First-principles data

Q: What does binary-encounter-Bethe (BEB) theory on Hartree-Fock orbitals with an ωB97M-V threshold give for gaseous SiMeCl3 (name: trichloro(methyl)silane) (remark: not checked against measurements)?
A: The total electron-impact ionization cross section at 12 eV is 0.0883 Å², the total electron-impact ionization cross section at 15 eV is 1.29 Å², the total electron-impact ionization cross section at 20 eV is 4.77 Å², the total electron-impact ionization cross section at 30 eV is 9.66 Å², the total electron-impact ionization cross section at 50 eV is 13.6 Å² and the total electron-impact ionization cross section at 70 eV is 14.4 Å².

Q: What does ωB97M-V without VV10//ωB97X-D3(BJ) give for gaseous AlOI (name: iodooxoaluminium) (remark: not checked against measurements)?
A: The α_iso (static, electronic) is 9.58 Å^3.

Q: What does r2SCAN+rVV10 give for AlN:Zn,Zr (4.17 and 4.17 cat%, respectively), layered hexagonal structure with the layers fixed flat (cell and ions relaxed to zero stress, single Al₄₄Zn₂Zr₂N₄₈ SQS cell) (remark: not checked against measurements)?
A: The E − Ewz is 205.0 meV per formula unit.

Task: estimate the LAK on r2SCAN geometries result for an In atom (neighbours O at 2.05, 2.11, 2.16, 2.18, 2.24 and 2.36 Å; nearest metal Zn at 2.98 Å; 4.3 Å from the defect) at interstitial H (charge 0; as H on metal; nearest metals Zn at 1.8 Å, Zn at 1.8 Å, Zn at 3.4 Å, Zn at 3.4 Å and Ga at 3.5 Å) in underdense amorphous InGaZnO₄ of density 5.53 g/cm³ (remark: a learned potential made the glass; this form is never the stable one in HSE06).
Answer: s-like net spin within the atom's PAW radius -0.001 electrons, α minus β p-electron population in the atom's PAW sphere 0.000 electrons and d-orbital spin population in the atom's PAW sphere 0.001 electrons

Q: What does r2SCAN ΔSCF give for an O atom (neighbours Ga at 1.86 Å (which has 4 O), Ga at 1.88 Å (4 O), Zn at 1.95 Å (4 O); 2.39 Å from the defect) at an O vacancy (charge 0; the missing O was bonded to 2 In, 1 Ga and 1 Zn; nearest metals In at 1.8 Å, In at 1.9 Å, Ga at 2.2 Å, Zn at 2.5 Å and Ga at 3.6 Å) in amorphous In-Ga-Zn-O (In:Ga:Zn = 1:3:2) (remark: not checked against measurements; a learned potential made the glass)?
A: The core-electron binding energy shift ΔCEBE of O 1s from the O mean in the defect-free film is 0.35 eV.

Q: What does DFT (r2SCAN) give for an argon interstitial in B-O₅Ta₂ (remark: the guest may have taken a host atom's site)?
A: The QTAIM charge of the Ar atom with the defect in the +3 charge state is 0.01 e.

Q: What does DFT (r2SCAN) give for a Zn atom (bonded to 4 O at 1.90 to 2.05 Å) (the lower in coupling of 2 such) in amorphous In-Ga-Zn-O (In:Ga:Zn = 3:1:2) (pristine, quenched model 4) (remark: such values missed their lab check; a learned potential made the glass; the sign means little, as η is near 1)?
A: The electric quadrupole interaction constant C_Q(⁶⁷Zn) is -19.2 MHz and the EFG tensor asymmetry is 0.95.

Task: estimate the PBEsol + Boltzmann transport with a constant mean free path result for Ga₅Pd [No. 140] (cell and coordinates from the r²SCAN meta-GGA) (remark: the same calculation in r2SCAN missed its lab check; so anisotropic that a polycrystal's value can lie far from the mean).
Answer: ordinary low-field Hall coefficient RH for B ∥ a at 295 K (negative for electrons) 1.79 ×10⁻¹⁰ m³/C, RH (ordinary, B → 0, B ∥ c, T = 295 K, negative if electron-like) 1.18 ×10⁻¹⁰ m³/C and ordinary Hall coefficient R0 in the weak-field limit at 295 K, averaged over directions (negative for electron-like carriers) 1.58 ×10⁻¹⁰ m³/C